ωB97M-V//r2SCAN+rVV10 run on fluorinated m-HfO2(-111) with 18.3 F/nm², reaction Hf* + 4 F* + 4 Hhfac(g) → Hf vacancy + Hf(hfac)4(g) + 4 HF(g) at a top Hf atom (originally bonded to already come out onto the surface, 6.3 Å from its site, and has 6 F), surface: rebuilt, cell area: 1.31 nm² (remark: r2SCAN+rVV10 missed its lab check on which materials etch; the surface has many rebuilt forms, and lower ones may exist; the surface is metastable, as it has a lower form) finished: total reaction energy per atom removed = 1.97 eV
transition-state theory on ωB97M-V//r2SCAN+rVV10 run on silicon (100) surface, 2×1 dimer reconstruction, with one hydrogen atom on each dimer atom, reaction Si-H* + Ge2H6 → Si-GeH2(GeH3)* + H2, 1.18 nm² periodic slab, gas held at 10 Pa (remark: r2SCAN+rVV10 missed its lab check on sticking probabilities; an upper limit; with estimated vibrations) finished: log10(net TOF / s⁻¹) at 150 °C, without competing reactions = -27.4, log10(net TOF / s⁻¹) at 250 °C, without competing reactions = -21.9, log10(net TOF / s⁻¹) at 350 °C, without competing reactions = -18.2, log10(net TOF / s⁻¹) at 450 °C, without competing reactions = -15.5